With r²SCAN, we obtain for La2Rh2Zn [C2/c] a heat of formation of -0.72 eV/atom.